formula; space group; case; method; remark; result
HfTiCN; P-6m2; -; PBEsol+DMFT; -; "largest lasting moment of a d shell in the paramagnet 0.141 μB; largest instantaneous moment of a d shell 1.504 μB; mass enhancement of the quasiparticles 1.115"
Fe2Sb2O7; C2/m; on the lattice of Fe2As2O7; PBEsol+DMFT; -; "largest lasting moment of a d shell in the paramagnet 3.807 μB; largest instantaneous moment of a d shell 3.835 μB"
tetragonal BaMn2Sb2; I4/mmm; -; PBEsol+DMFT; not the ground state; "largest lasting moment of a d shell in the paramagnet 3.548 μB; largest instantaneous moment of a d shell 3.680 μB"
tetragonal CrWMo2Pt8; I4/mmm; -; PBEsol+DMFT; -; "largest lasting moment of a d shell in the paramagnet 1.071 μB; largest instantaneous moment of a d shell 2.284 μB; mass enhancement of the quasiparticles 1.369"
tetragonal HfNb2Au; P4/mmm; -; PBEsol+DMFT; -; "largest lasting moment of a d shell in the paramagnet 0.131 μB; largest instantaneous moment of a d shell 1.762 μB; mass enhancement of the quasiparticles 1.103"
L21 MnCo2Sn; -; +2.25% shear strain between [110] and [001]; PBEsol+DMFT; -; "largest lasting moment of a d shell in the paramagnet 3.558 μB; largest instantaneous moment of a d shell 3.707 μB"
tetragonal TaRuAu; I4mm; -; PBEsol+DMFT; -; "largest lasting moment of a d shell in the paramagnet 0.093 μB; largest instantaneous moment of a d shell 1.487 μB; mass enhancement of the quasiparticles 1.142"
triclinic MnPtO4; P-1; -; PBEsol+DMFT; -; "largest lasting moment of a d shell in the paramagnet 2.992 μB; largest instantaneous moment of a d shell 3.183 μB"
rhombohedral CrIr3; R-3m; -; PBEsol+DMFT; -; "largest lasting moment of a d shell in the paramagnet 1.077 μB; largest instantaneous moment of a d shell 2.303 μB; mass enhancement of the quasiparticles 1.774"
L12 MnNi3; Pm-3m; +0.8% biaxial strain in the (001) plane; PBEsol+DMFT; -; "largest lasting moment of a d shell in the paramagnet 3.453 μB; largest instantaneous moment of a d shell 3.631 μB"
tetragonal YCr2GeSi; I4mm; -; PBEsol+DMFT; not the ground state; "largest lasting moment of a d shell in the paramagnet 1.229 μB; largest instantaneous moment of a d shell 2.328 μB; mass enhancement of the quasiparticles 2.363"
orthorhombic ZrRhNiCu; Pmmm; -; PBEsol+DMFT; -; "largest lasting moment of a d shell in the paramagnet 0.036 μB; largest instantaneous moment of a d shell 1.176 μB; mass enhancement of the quasiparticles 1.073"